Calculated properties

A Si atom (bonded to 1 O at 1.61 Å, 1 Cl at 2.06 Å and 2 Ge at 2.36 Å; bonded to the added Cl; 0.4 Å into the Si0.75Ge0.25 from the Si0.75Ge0.25/SiO2 interface at the channel's lower face) at a Si dangling bond (backed by two Ge and one O) with added Cl (charge 0; 0.5 Å into the amorphous SiO2 from the Si0.75Ge0.25/SiO2 interface at the channel's lower face) in a stack of HfO<sub>2</sub>/SiO<sub>2</sub>/strained-Si<sub>0.75</sub>Ge<sub>0.25</sub>(001) stack (Si in-plane lattice parameter) was studied in HSE06 (remark: one small model of the interface; the alloy is an ordered stand-in), where its ground-state IAO charge of Si equals 0.89 e.
A Si atom (bonded to 3 C at 1.75 to 1.80 Å; 3.6 Å from the defect's centre; 1.2 Å into the 4H-SiC from the interface at the Si face (0001) of 4H-SiC) at a C dangling bond (backed by three Si, a C adatom over a second-layer C) with N in place of the C (charge 0; 0.3 Å into the amorphous SiO2 from the interface at the Si face (0001) of 4H-SiC) in a stack of SiO<sub>2</sub>/4H-SiC stack with (0001) and (000-1) interfaces was studied in HSE06 (remark: one small model of the interface; atoms move off their sites), where its ground-state IAO charge of Si equals 1.18 e.
Within HSE06, a Si atom (bonded to 3 O at 1.60 to 1.75 Å and 1 Hf at 2.96 Å; 1.3 Å from the defect's centre; 0.2 Å into the amorphous SiO2 from the interface) at an O vacancy (charge 0; 0.4 Å into the orthorhombic Hf0.5Zr0.5O2 from the interface) in a stack of Hf<sub>0.5</sub>Zr<sub>0.5</sub>O<sub>2</sub> (orthorhombic, (100) orientation) on SiO<sub>2</sub> (amorphous) (remark: one small model of the interface; the alloy is an ordered stand-in) is found to have a ground-state IAO charge of Si of 1.08 e.
A Si atom (bonded to 4 O at 1.57 to 1.73 Å; 2.2 Å from the defect's centre; 1.5 Å into the amorphous SiO2 from the interface) at an O vacancy (charge +2; 3.1 Å into the amorphous SiO2 from the interface) in a stack of amorphous ZrO<sub>2</sub> on an amorphous SiO<sub>2</sub> substrate was studied in HSE06 (remark: one small model of the interface), where its ground-state IAO charge of Si equals 1.79 e.
A Si atom (bonded to 2 O at 1.62 to 1.63 Å, 1 N at 1.73 Å and 1 Si at 2.38 Å; 1.4 Å from the defect's centre; 0.5 Å into the amorphous SiO2 from the interface) at an O vacancy (charge 0; 0.4 Å into the amorphous SiO2 from the interface) in a stack of SiO2 on Si3N4 was studied in HSE06 (remark: one small model of the interface), where its ground-state IAO charge of Si equals 1.23 e.
A Si atom (bonded to 2 Si at 2.36 to 2.48 Å and 1 Ge at 2.39 Å; 2.1 Å from the defect's centre; 6.3 Å into the Si0.5Ge0.5 from the interface) at a Si vacancy (charge 0; 7.7 Å into the Si0.5Ge0.5 from the interface) in a stack of Si<sub>0.5</sub>Ge<sub>0.5</sub> grown pseudomorphically on Si(001) was studied in HSE06 (remark: one small model of the interface), where its ground-state IAO charge of Si equals 0.02 e.
Within HSE06, a Si atom (bonded to 3 O at 1.59 to 1.78 Å and 1 Si at 2.32 Å; 1.7 Å from the defect's centre; 0.9 Å into the amorphous Si4O5N2 from the interface) at an N vacancy (charge +1; 1.9 Å into the amorphous Si4O5N2 from the interface) in a stack of Si<sub>4</sub>O<sub>5</sub>N<sub>2</sub> on (001)-oriented Si (remark: one small model of the interface; atoms move off their sites) is found to have a ground-state IAO charge of Si of 1.33 e.
Within HSE06, a Si atom (bonded to 3 O at 1.62 to 1.63 Å and 1 Si at 2.44 Å; 1.2 Å from the defect's centre; 5.6 Å into the amorphous SiO2 from the interface) at an O vacancy (charge 0; 4.8 Å into the amorphous SiO2 from the interface) in a stack of amorphous Al<sub>2</sub>O<sub>3</sub> on an amorphous SiO<sub>2</sub> substrate (remark: one small model of the interface) is found to have a ground-state IAO charge of Si of 1.44 e.
A Si atom (bonded to 4 N at 1.64 to 1.81 Å; 1.6 Å from the defect's centre; 4.3 Å into the amorphous Si3N4 from the interface at the N face (000-1) of Al0.25Ga0.75N) at an N dangling bond (backed by two Si) (charge -1; 3.5 Å into the amorphous Si3N4 from the interface at the N face (000-1) of Al0.25Ga0.75N) in a stack of Si<sub>3</sub>N<sub>4</sub>/Al<sub>0.25</sub>Ga<sub>0.75</sub>N structure with polar interfaces was studied in HSE06 (remark: one small model of the interface), where its ground-state IAO charge of Si equals 1.44 e.